Relaxed structures from a DFT study of Sn at the Σ3 (112)[1-10] symmetric tilt grain boundary in fcc Ir

They can include metastable forms and reference structures, such as a clean host or a free molecule. Learned potentials proposed many of the starting structures, and made any amorphous part.

A bicrystal and its third vector (Ir127Sn), relaxed in r2SCAN:
128
Lattice="5.4376 6.6597 -0.0001 -5.4376 6.6597 -0.0001 0 -0.0004 25.6308" pbc="T T T"
Ir -0.681 1.609 0.539
Ir -3.399 8.269 0.54
Ir -0.683 8.269 0.54
Ir 2.036 8.269 0.539
Ir -4.761 6.101 1.376
Ir -2.041 6.1 1.376
Ir 0.679 6.1 1.375
Ir 3.397 6.101 1.377
Ir -0.681 3.864 2.006
Ir 2.039 3.865 2.01
Ir -0.683 10.524 2.01
Ir 2.036 10.524 2.006
Ir 0.675 1.665 2.842
Ir -2.041 8.324 2.843
Ir 0.68 8.325 2.842
Ir 3.397 8.328 2.838
Ir -3.399 6.099 3.7
Ir -0.683 6.099 3.7
Ir 2.039 6.101 3.7
Ir 4.754 6.101 3.7
Ir -2.041 3.88 4.389
Ir 0.679 3.883 4.392
Ir -2.041 10.541 4.389
Ir 0.677 10.543 4.392
Ir -0.678 1.668 5.223
Ir -3.399 8.33 5.215
Ir -0.683 8.33 5.215
Ir 2.034 8.327 5.223
Ir -4.763 6.112 6.035
Ir -2.041 6.116 6.04
Ir 0.681 6.112 6.035
Ir 3.397 6.114 6.044
Ir -0.681 3.882 6.739
Ir 2.037 3.881 6.748
Ir -0.682 10.541 6.748
Ir 2.037 10.542 6.739
Ir 0.668 1.664 7.562
Ir -2.041 8.33 7.57
Ir 0.688 8.323 7.562
Ir 3.397 8.333 7.567
Ir -3.397 6.112 8.389
Ir -0.685 6.112 8.389
Ir 2.033 6.118 8.397
Ir 4.76 6.118 8.397
Ir -2.041 3.886 9.083
Ir 0.677 3.894 9.082
Ir -2.041 10.556 9.095
Ir 0.678 10.554 9.082
Ir -3.434 8.323 9.909
Ir -0.648 8.323 9.909
Ir -0.685 1.679 9.953
Ir 2.04 8.338 9.953
Ir -2.041 6.089 10.725
Ir -4.748 6.145 10.795
Ir 0.666 6.145 10.795
Ir 3.397 6.131 10.785
Ir -0.673 3.903 11.427
Ir 2.027 3.93 11.406
Ir -0.672 10.589 11.406
Ir 2.029 10.562 11.427
Ir 0.616 1.726 12.272
Sn -2.041 8.386 12.307
Ir 0.74 8.386 12.272
Ir 3.397 8.38 12.275
Ir 3.397 5.044 13.375
Ir -2.041 5.065 13.357
Ir 0.677 5.051 13.366
Ir 0.678 11.711 13.366
Ir -3.44 7.22 14.24
Ir -0.642 7.22 14.24
Ir 2.034 7.221 14.21
Ir 4.759 7.221 14.21
Ir -2.041 2.801 14.841
Ir 0.674 2.8 14.835
Ir 0.682 9.46 14.835
Ir -2.041 9.481 14.948
Ir -3.396 4.991 15.68
Ir -0.686 4.991 15.68
Ir 2.034 4.998 15.682
Ir -0.679 11.658 15.682
Ir -2.041 7.237 16.53
Ir 3.397 7.227 16.536
Ir -4.767 7.223 16.555
Ir 0.685 7.223 16.555
Ir -0.684 2.784 17.236
Ir 2.04 9.444 17.236
Ir 2.028 2.779 17.257
Ir -0.672 9.439 17.257
Ir -2.041 4.996 18.054
Ir 0.675 4.993 18.063
Ir 3.397 4.997 18.06
Ir 0.681 11.653 18.063
Ir -3.4 7.209 18.884
Ir -0.682 7.209 18.884
Ir 2.036 7.21 18.879
Ir 4.757 7.21 18.879
Ir -2.041 2.781 19.593
Ir 0.675 2.785 19.593
Ir -2.041 9.444 19.599
Ir 0.68 9.445 19.593
Ir -3.399 5 20.411
Ir -0.683 5 20.411
Ir 2.038 5.002 20.412
Ir -0.683 11.661 20.412
Ir -4.762 7.212 21.238
Ir -2.041 7.211 21.237
Ir 0.68 7.212 21.238
Ir 3.397 7.213 21.239
Ir -0.683 2.77 21.934
Ir 2.035 2.77 21.93
Ir -0.68 9.43 21.93
Ir 2.039 9.429 21.934
Ir -2.041 4.997 22.788
Ir 0.678 4.995 22.788
Ir 3.397 4.998 22.787
Ir 0.678 11.654 22.788
Ir -3.401 7.192 23.622
Ir -0.681 7.192 23.622
Ir 2.037 7.194 23.623
Ir 4.756 7.194 23.623
Ir -2.041 2.771 24.256
Ir 0.678 2.771 24.256
Ir -2.041 9.429 24.254
Ir 0.677 9.431 24.256
Ir -3.4 4.939 25.09
Ir -0.682 4.939 25.09
Ir 2.036 4.937 25.09
Ir -0.681 11.597 25.09

A bicrystal and its third vector (Ir63Sn), relaxed in r2SCAN:
64
Lattice="5.4376 0 0 2.7188 6.6597 -0.0036 -0.0001 -0.0137 25.6953" pbc="T T T"
Ir 2.041 1.61 0.538
Ir 4.758 1.61 0.538
Ir 3.4 6.101 1.376
Ir 6.118 6.101 1.374
Ir 2.039 3.865 2.008
Ir 4.76 3.865 2.009
Ir 3.399 1.664 2.841
Ir 6.118 1.668 2.839
Ir 4.758 6.101 3.698
Ir 7.479 6.101 3.698
Ir 3.399 3.884 4.389
Ir 6.118 3.882 4.389
Ir 2.044 1.669 5.22
Ir 4.754 1.669 5.221
Ir 3.399 6.114 6.044
Ir 6.118 6.111 6.033
Ir 2.036 3.883 6.74
Ir 4.763 3.883 6.74
Ir 3.4 1.672 7.559
Ir 6.118 1.668 7.561
Ir 4.762 6.118 8.393
Ir 7.475 6.118 8.393
Ir 3.399 3.884 9.072
Ir 6.118 3.895 9.1
Ir 2.059 1.672 9.915
Ir 4.74 1.672 9.915
Ir 3.399 6.104 10.742
Ir 6.118 6.146 10.815
Ir 2.054 3.933 11.42
Ir 4.745 3.933 11.42
Ir 3.4 1.72 12.299
Sn 6.119 1.718 12.352
Ir 3.4 5.039 13.411
Ir 6.118 5.017 13.408
Ir 2.078 0.528 14.296
Ir 4.722 0.528 14.297
Ir 3.4 2.775 14.868
Ir 6.119 2.788 15
Ir 2.045 4.961 15.738
Ir 4.754 4.961 15.738
Ir 0.681 0.546 16.59
Ir 3.4 0.534 16.622
Ir 2.05 2.751 17.318
Ir 4.749 2.751 17.318
Ir 3.4 4.967 18.119
Ir 6.119 4.963 18.122
Ir 2.041 0.52 18.943
Ir 4.759 0.52 18.943
Ir 3.4 2.755 19.663
Ir 6.119 2.754 19.661
Ir 2.041 4.972 20.473
Ir 4.758 4.972 20.473
Ir 0.681 0.521 21.304
Ir 3.4 0.525 21.298
Ir 2.04 2.741 21.997
Ir 4.76 2.741 21.997
Ir 3.4 4.965 22.851
Ir 6.119 4.969 22.85
Ir 2.04 0.505 23.686
Ir 4.759 0.505 23.686
Ir 3.4 2.744 24.321
Ir 6.118 2.742 24.319
Ir 2.038 4.911 25.154
Ir 4.762 4.911 25.154

A bicrystal and its third vector (Ir31Sn), relaxed in r2SCAN:
32
Lattice="2.7188 0 0 0 6.6597 0.0049 0.0001 0.0187 25.8132" pbc="T T T"
Ir 2.037 1.614 0.535
Ir 0.678 6.105 1.372
Ir 2.037 3.869 2.01
Ir 0.678 1.669 2.838
Ir 2.037 6.104 3.697
Ir 0.678 3.885 4.387
Ir 2.037 1.668 5.219
Ir 0.677 6.112 6.039
Ir 2.037 3.889 6.739
Ir 0.678 1.677 7.544
Ir 2.037 6.116 8.397
Ir 0.678 3.883 9.103
Ir 2.037 1.678 9.878
Ir 0.678 6.133 10.784
Ir 2.037 3.937 11.451
Sn 0.678 1.733 12.381
Ir 0.678 5.054 13.481
Ir 2.037 0.587 14.396
Ir 0.678 2.857 15.104
Ir 2.037 5.023 15.849
Ir 0.678 0.61 16.711
Ir 2.037 2.817 17.451
Ir 0.678 5.035 18.234
Ir 2.037 0.587 19.052
Ir 0.678 2.821 19.784
Ir 2.037 5.04 20.585
Ir 0.678 0.593 21.414
Ir 2.037 2.81 22.119
Ir 0.678 5.036 22.965
Ir 2.037 0.573 23.8
Ir 0.678 2.813 24.439
Ir 2.037 4.98 25.271
